DFT results

| crystal | symmetry | case | method | density of states within about 0.4 eV of the Fermi level [states/eV per atom] |
|---|---|---|---|---|
| Cu6 Ta1 V1 Zn4 | I4/mmm, No. 139 | 20 GPa | r2SCAN | 0.438 |